Computed values

Ir4Cu2B3 (Amm2) by r²SCAN → net magnetic moment μ 0.00 μB/atom
ScGaO3 (P63cm) by PBE0 → computed minimum vertical gap between the valence and conduction bands 5.80 eV, theoretical density 4.98 g/cm^3, energy above the convex hull of competing phases 3 meV/atom
Ba2Y2O5 (Pbam) by r²SCAN → electronic dielectric permittivity ε_el (r2SCAN meta-GGA) 3.83
Mg2ZnS3 (Cmc21), (310) surface by r²SCAN → surface energy σ 0.58 J m⁻²
Ga2Te2Se (Cc) by r²SCAN's bands fitted to HSE06's (with spin-orbit coupling) → energy gap E_g of the band structure used, at the HSE06+SOC level 1.81 eV
PrZnGa3 (I4mm), (213) surface by r²SCAN → surface energy σ 1.01 J m⁻²
RaY2F8 (C2/m), temperature: 300, mass of: Ra, mass: 137.3 by Boltzmann equation in r²SCAN, with Ra's mass set to 137.3 → average lattice thermal conductivity at 300 K (BTE, r2SCAN) with the atomic mass of one element changed 3.23 W m⁻¹ K⁻¹, lattice thermal conductivity along the most conductive direction at 300 K (BTE, r2SCAN, atomic mass of one element changed) 3.76 W m⁻¹ K⁻¹, minimum over directions of the lattice thermal conductivity κ_l at 300 K from r2SCAN Boltzmann transport with mass substitution on one element 2.91 W m⁻¹ K⁻¹, κ_lat anisotropy ratio (max/min) at 300 K from the r2SCAN phonon BTE with mass substitution on a single element 1.29, isotopically pure average lattice thermal conductivity at 300 K (r2SCAN, BTE, one element's mass changed) 3.23 W m⁻¹ K⁻¹, mean phonon Γ/ω at 300 K (r2SCAN BTE, atomic mass of one species altered) 3.10 %
In7AlP8 (F-43m), (100) surface by r²SCAN+rVV10 → surface energy σ 1.11 J m⁻²
Bi2S3 (Pnma) by r²SCAN → electronic dielectric permittivity ε_el (r2SCAN meta-GGA) 12.80; vs measured: electronic permittivity = 10.9 (orthorhombic)
Cu8Al (I4/mmm), (110) surface by r²SCAN → surface energy σ 1.75 J m⁻²
Y2CSe (P63/mmc), temperature: 600, bands: hse06, carriers: electrons, doping: 19 by phonons at Γ and the response to a field (r²SCAN) → ε_static as supplied to AMSET 49.5, effective phonon energy for polar optical scattering 47 meV
Bi3ScSe6 (R-3), (12-32) surface by r²SCAN+rVV10 → surface energy σ 0.45 J m⁻²
TmIn(BO3)2 (R-3) by HSE → ΔH_f -2.70 eV per atom
Mg2ZnO3 (P-3m1) by Boltzmann equation in the hybrid HSE06 → relative coherence contribution to the lattice thermal conductivity at 300 K (BTE, HSE06) 4.00 %, anisotropy factor κ_lat(max)/κ_lat(min) at T = 300 K from the BTE with the HSE06 hybrid functional 1.57, LTC in the most thermally resistive direction at 300 K from the phonon Boltzmann equation at the HSE06 level 8.75 W m⁻¹ K⁻¹, phonon ⟨Γ/ω⟩ at 300 K (HSE06, BTE) 2.00 %, directionally averaged HSE06 κ_L at 300 K 12.08 W m⁻¹ K⁻¹
Rb2As3 (Fmmm) by HSE (remark: without LO-TO splitting) → ω_max(Γ) 295 cm^-1
SrMg3SnN4 (Cm) by r²SCAN → theoretical density 4.38 g/cm^3, energy above the convex hull of competing phases 34 meV/atom, crystal binding energy relative to isolated atoms 4.00 eV per atom
Cu2InBSe4 (I-4) by r²SCAN+rVV10 → lattice thermal conductivity along the a axis at 300 K from the Boltzmann transport equation with r2SCAN 3.74 W m⁻¹ K⁻¹, lattice thermal cond. κ_latt ∥ b (T = 300 K, r2SCAN, Boltzmann eq.) 3.74 W m⁻¹ K⁻¹, κ_L along c at 300 K (r2SCAN-BTE) 3.46 W m⁻¹ K⁻¹, κ-weighted median phonon MFP (r2SCAN, BTE, 300 K) 70.7 nm, κ_L (avg., isotopically pure, 300 K, r2SCAN-BTE) 3.72 W m⁻¹ K⁻¹, r2SCAN BTE 4ph share of heat-carrying phonon scattering at T = 300 K 10.9 %
GdAgTe2 (P-421m), gap: HSE06, wavelength: 589, thickness: 500 by r²SCAN → computed Kane energy at the minimum direct band gap 0.00 eV
Mg3WN4 (Pmn21) by Boltzmann equation in r²SCAN → r2SCAN BTE coherent share of κ_lat at 300 K 1.00 %, κ_L,max/κ_L,min at 300 K (r2SCAN, BTE) 1.32, smallest eigenvalue of the κ_L tensor at 300 K (r2SCAN-BTE) 31.68 W m⁻¹ K⁻¹, mean ratio of phonon line width to phonon frequency at 300 K (DFT-BTE, r2SCAN) 0.70 %, κ_l,avg at T = 300 K (r²SCAN) 37.0 W m⁻¹ K⁻¹
Hf3Tc2In (P4/mmm) by the Boltzmann equation for a metal (on r²SCAN's electron-phonon coupling, with PBEsol's spin-orbit correction) → r2SCAN electron mean free path at 300 K, including any spin-orbit correction 9.2 nm, phonon contribution to the electrical resistivity at 300 K at the r2SCAN level, with any spin-orbit coupling (SOC) correction included 24.79 uOhm cm, ρ(300 K) for 8 nm × 8 nm wire (r2SCAN, SOC-corrected where applicable) 39.1 uOhm cm, electron transport relaxation time τ_tr at 300 K (Drude model, r2SCAN, incl. any SOC correction) 14.6 fs, ratio of the largest to the smallest principal resistivity 2.83, minimum eigenvalue of the electron-phonon resistivity tensor ρ_e-ph at 300 K 19.45 uOhm cm
LaSbTe (P4/nmm) by DFT-LDA → cell volume per atom 29.3 A^3/atom
Y2MoO3(SeO3)3 (P-1) by HSE → computed electronic band gap 4.17 eV
Sc5Se4S (R-3m) by r²SCAN → computed electronic band gap 0.00 eV
DyYO3 (C2) by r²SCAN (remark: 4f moments left out) → net magnetic moment μ 0.00 μB/atom
Mn3CoB4 (Pm) by r²SCAN → incompressibility 260 GPa
chalcopyrite BeSnAs2 (I-42d), gap: own, wavelength: 2000, thickness: 500 by r²SCAN with independent particles and r²SCANh's gap, where absorption reaches 1 per μm (remark: by direct transitions alone, 0.46 eV above the indirect gap) → optical absorption edge taken at α = 1 μm⁻¹ 1.91 eV
In2V2O7 (C2/m), (100) surface by r²SCAN → surface energy σ 0.88 J m⁻²
cavoite (CaV3O7) by Boltzmann equation in the hybrid HSE06 (remark: without scattering by spins) → anisotropy factor κ_lat(max)/κ_lat(min) at T = 300 K from the BTE with the HSE06 hybrid functional 3.03, LTC in the most thermally resistive direction at 300 K from the phonon Boltzmann equation at the HSE06 level 2.16 W m⁻¹ K⁻¹, directionally averaged HSE06 κ_L at 300 K 4.95 W m⁻¹ K⁻¹
hexagonal Li2O2 (P63/mmc) by HSE → phonon thermal conductivity in the direction of highest conductivity at 300 K from HSE06 Boltzmann transport calculations 5.21 W m⁻¹ K⁻¹
MgHgSe2 (I-42d) by QSGW with the vertex → E_g (QSGW with vertex corrections) 2.26 eV, minimum direct band gap from QSGW with vertex corrections 2.26 eV
ZrCd (P4/nmm), (001) surface by r²SCAN → surface energy σ 0.94 J m⁻²
TiMn (Pm-3m) by r²SCAN → cell volume per atom 13.9 A^3/atom